According to optB88-vdW//rev-vdW-DF2, SiCl₃F* → SiCl₂F* + Cl* on C49 TiSi₂(021) (Si-terminated, a < c < b setting) (remark: the same calculation in rev-vdW-DF2 missed its lab check; the saddle is mainly another motion than the bond's breaking) has an activation barrier from the adsorbed reactant of 0.54 eV and an energy of the transition state relative to the gas-phase reactant of 0.09 eV.